Simulation summary

ZrSn3S8 (R-3m) | DFT-PBEsol | theoretical widest gap near the Fermi level: 0.588 eV | theoretical gap between filled and empty levels: 0.588 eV
WMoGe2Si2 (P4mm), (110) surface plane, 7.0 Å slab | DFT-PBE | work function: 4.31 eV
SnGe3Si2N8 (Pm) | HSE06@PBE | theoretical widest gap near the Fermi level: 3.607 eV | theoretical gap between filled and empty levels: 3.607 eV
CoAl, (110) surface slab, ≈8 Å thick, Al → B substitution at the outermost Al sites | DFT-PBE | net moment: 0.35 μB/atom
NaLaO2 (I4_1/amd), (001) surface plane, 14.2 Å slab | DFT (LDA) | ionization energy: 3.52 eV
wurtzite ZnS (P63mc), (11-20) surface, 3.8 Å film | PBE+D4 | electron affinity: 3.08 eV; vs lab value: ZnS (zincblende, F-43m): electron affinity = 3.9 eV
MgScB4 (Immm) | DFT-PBE | energy of mixing from MgB2 and ScB2 in the P6/mmm structure: 5.871 meV/atom | Poisson's ratio (Hill average): 0.146 | longitudinal speed of sound in a polycrystal: 10.98 km/s | transverse speed of sound in a polycrystal: 7.069 km/s | elastic Debye temperature: 1077 K
ordered Sc0.5Ga0.5N (Fd-3m), (001) surface plane, 10.9 Å slab | PET-OMAD-S (machine-learned potential) | surface energy: 1.03 J/m2
C14 CaMg2, (10-10) surface plane, 10.8 Å slab | DFT (r2SCAN) | work function: 3.13 eV
Li2LuCl5 (I4/m), (100) surface plane, 8.1 Å slab | DFT (LDA) | electron affinity: 4.25 eV
ZrCr2N3 (Fmmm), neutral nitrogen vacancy defect (VN) (next to 5 Cr and 1 Zr), supercell size: 24 atoms | DFT-PBEsol | mean outward shift of the defect site's first shell of neighbours: 0.059 Å | largest shift of a host atom: 0.079 Å
BiTe (P-3m1), bismuth-site arsenic (AsBi) (site 1 of 3), 1-in-18 replacement | PBE+D3(BJ) | lattice constant a: 4.397 Å | lattice constant c: 23.84 Å | mean distance from the doped site to its 6 nearest neighbours: 2.988 Å | change in volume per atom: -1.261 %